DFT results

* B82-Zr2Al [P63/mmc]: r2SCAN meta-GGA V/N 21 Å³/atom